First-principles data

DFT (r2SCAN) gives As on N's site next to interstitial Ga in wurtzite GaN in P63mc (charge +1) a Bader charge on a single Ga atom at 3.3 Å from the defect centre of 1.62 e, a Bader charge on a single Ga atom at 3.5 Å from the defect centre of 1.47 e, a Bader charge on a single N atom at 3.5 Å from the defect centre of -1.62 e, a Ga Bader charge averaged over 2 atoms located 3.7 Å from the center of the defect of 1.62 e, a Bader charge on a single N atom at 3.9 Å from the defect centre of -1.60 e and a Bader charge on a single N atom at 4.1 Å from the defect centre of -1.61 e.
r2SCAN on r2SCAN+rVV10 geometries gives a surface Ga atom (bonded to 3 O, and to F of the adsorbate; 1.6 Å below the adsorbate-free surface's top heavy atom) beside reacted F2 (split into F (on Ga and Zn) and F (on Zn)) on bare a-InGaZnO4 (coverage 0.86 per nm²) (remark: one small patch, and a learned potential made the glass; other products may be lower) a net Bader charge of the gallium atom in the ground state of 1.91 e and a Bader charge on core-ionised Ga, counting the hole's positive charge of 2.31 e.
r2SCAN on r2SCAN+rVV10 geometries gives a surface Ga atom (bonded to 3 As, and to O of the adsorbate; 0.4 Å below the adsorbate-free surface's top heavy atom) beside intact adsorbed acetylacetone (enol) on bare GaAs(110) (coverage 0.74 per nm²) a net Bader charge of the gallium atom in the ground state of 0.87 e and a Bader charge on core-ionised Ga, counting the hole's positive charge of 0.85 e.
DFT (r2SCAN) predicts that the vacancy-gallium pair (V_O–Ga_Al) in α-aluminium oxide (charge 0, atom: Ga with 4 O at 1.96 to 2.23 Å, part of the defect) has a net Bader charge on Ga in the ground state of 0.70 e.
DFT (r2SCAN) gives oxygen-site arsenic in β-gallia in C2/m, #12 (charge -1, on the O site with 3 Ga at 1.84 to 1.94 Å, atom: Ga with 3 O at 1.85 to 1.87 Å and 1 As at 2.25 Å, 2.2 Å from the defect) a net Bader charge on Ga in the ground state of 1.57 e and a defect-induced change in the Bader charge on gallium of -0.34 e.
DFT (r2SCAN) predicts that an arsenic interstitial in CuAu-type InGaAs2 (In and Ga in alternate (001) planes (the real alloy is mostly random), charge +1) has a Bader charge on a single Ga atom at 4.5 Å from the defect centre of 0.68 e, a Bader charge on a single As atom at 4.6 Å from the defect centre of -0.68 e and an As Bader charge averaged over 2 atoms located 4.7 Å from the center of the defect of -0.68 e.